Calculated properties

Calculations on C4H12F2Ga2N2O8P2 in P-1 with r2SCAN+rVV10 yield a computed min. direct gap of 5.54 eV.